Computed values

When ordered CuIn₀.₅Al₀.₅O₂ [P-3m1] is calculated with GGA-PBEsol, the minimum optical phonon frequency ω_min at the Γ point (imaginary modes negative) is 46.75 cm⁻¹.